DFT-PBEsol gives Au3 Co1 Cu4 Ru1 (Imm2) a volume per atom of 13.6 Å³ per atom.